Calculated properties

C30H34 [P-1] | r²SCAN+rVV10 | closest C–H contact distance: 1.08 Å | d_NN(C–C): 1.37 Å
CeNa8O6 [R-3] | r2SCAN | closest Na–O contact distance: 2.26 Å | closest Ce–O contact distance: 2.31 Å
Al7Zn2Mo2 [C2/m] | r2SCAN | closest Zn–Al contact distance: 2.53 Å | closest Mo–Al contact distance: 2.54 Å
Mg3Rh2P2 [Pbcm] | r2SCAN | closest Rh–P contact distance: 2.31 Å | closest Mg–P contact distance: 2.65 Å
Sr4N2I [R-3m] | r²SCAN+rVV10 | closest Sr–N contact distance: 2.62 Å | closest Sr–I contact distance: 3.42 Å
UY3N4 [I4/mmm] | r2SCAN | closest U–N contact distance: 2.31 Å | closest Y–N contact distance: 2.43 Å
TlCs2SbO4 [I-4] | r²SCAN+rVV10 | closest Sb–O contact distance: 1.89 Å | closest Tl–O contact distance: 2.61 Å | closest Cs–O contact distance: 2.90 Å
Zn2RuY3 [Cmmm] | r2SCAN | closest Y–Ru contact distance: 2.95 Å | closest Y–Zn contact distance: 3.00 Å
FeTi2Ge2 [P4/mbm] | r2SCAN | d_NN(Ge–Ge): 2.45 Å | closest Fe–Ge contact distance: 2.49 Å | closest Ti–Ge contact distance: 2.54 Å
ScYO2S [P4mm] | r2SCAN | closest Sc–O contact distance: 2.05 Å | closest Y–O contact distance: 2.29 Å | closest Sc–S contact distance: 2.50 Å
Ta6O13 [C2/m] | r2SCAN | closest Ta–O contact distance: 1.80 Å
strontium iodate [P-1] | r2SCAN | closest I–O contact distance: 1.80 Å | closest Sr–O contact distance: 2.49 Å
ZnMgBa2 [P4/mmm] | r2SCAN | closest Ba–Zn contact distance: 3.54 Å | closest Ba–Mg contact distance: 3.79 Å
Rb2MgCdF6 [Fm-3m] | r2SCAN | closest Mg–F contact distance: 2.00 Å | closest Cd–F contact distance: 2.23 Å | closest Rb–F contact distance: 2.99 Å
RuNbB3 [Cmcm] | r2SCAN | d_NN(B–B): 1.78 Å | closest Ru–B contact distance: 2.17 Å | closest Nb–B contact distance: 2.44 Å
Ga4InAg3Ca2 [P-4m2] | r2SCAN | closest Ag–Ga contact distance: 2.52 Å | closest In–Ga contact distance: 2.73 Å | closest Ca–Ga contact distance: 3.27 Å
NiTiZr [P4/nmm] | r2SCAN | closest Ti–Ni contact distance: 2.44 Å | closest Zr–Ni contact distance: 2.46 Å
In4Ni2Sc3 [P-6] | r2SCAN | closest Ni–In contact distance: 2.61 Å | closest Sc–Ni contact distance: 2.70 Å | d_NN(In–In): 2.86 Å
Au5Ag4Mg [P4/mmm] | r2SCAN | closest Mg–Au contact distance: 2.84 Å | closest Ag–Au contact distance: 2.85 Å
AgPdS2O8 [C2/m] | r2SCAN | closest S–O contact distance: 1.45 Å | closest Pd–O contact distance: 2.06 Å | closest Ag–O contact distance: 2.39 Å
Ga3Au2Sr [C2/m] | r2SCAN | closest Au–Ga contact distance: 2.56 Å | d_NN(Ga–Ga): 2.56 Å | closest Sr–Ga contact distance: 3.21 Å
Al3MgLa [I-4m2] | r2SCAN | d_NN(Al–Al): 2.54 Å | closest Mg–Al contact distance: 2.73 Å | closest La–Al contact distance: 3.37 Å
C7H7ClCuNO [P21/c] | r²SCAN+rVV10 | closest H–C contact distance: 1.08 Å | closest C–O contact distance: 1.22 Å | closest N–C contact distance: 1.34 Å | d_NN(C–C): 1.38 Å | closest N–Cu contact distance: 1.96 Å | closest Cu–Cl contact distance: 2.30 Å
InFeSc2C [P4/mmm] | r2SCAN | closest Fe–C contact distance: 1.90 Å | closest Sc–C contact distance: 2.32 Å | closest Sc–In contact distance: 3.00 Å
InZn2RhSc4 [R-3m] | r2SCAN | closest Sc–Rh contact distance: 2.69 Å | closest Sc–Zn contact distance: 2.83 Å | closest Sc–In contact distance: 2.99 Å
C15H10ClNO4S [P-1] | r²SCAN+rVV10 | closest H–N contact distance: 1.02 Å | closest H–O contact distance: 1.02 Å | closest C–H contact distance: 1.08 Å | closest C–O contact distance: 1.25 Å | d_NN(C–C): 1.38 Å | closest O–S contact distance: 1.44 Å
Ca2Sb [I4/mmm] | r²SCAN+rVV10 | closest Ca–Sb contact distance: 3.15 Å
Ga2InAgSc4 [R-3m] | r2SCAN | closest Sc–Ga contact distance: 2.87 Å | closest Sc–Ag contact distance: 2.91 Å | closest Sc–In contact distance: 2.98 Å
MnCaSb3 [Pbcm] | r2SCAN | closest Mn–Sb contact distance: 2.76 Å | d_NN(Sb–Sb): 2.96 Å | closest Ca–Sb contact distance: 3.23 Å
Al12VMg16 [R3m] | r2SCAN | d_NN(Al–Al): 2.64 Å | closest Mg–V contact distance: 2.85 Å | closest Mg–Al contact distance: 2.87 Å | d_NN(Mg–Mg): 3.01 Å
LiGeTaO5 [C2/c] | r2SCAN | closest Ge–O contact distance: 1.75 Å | closest Li–O contact distance: 1.95 Å | closest Ta–O contact distance: 1.95 Å
Sn12Au6Ge [R-3] | r2SCAN | closest Au–Sn contact distance: 2.78 Å | closest Sn–Ge contact distance: 2.82 Å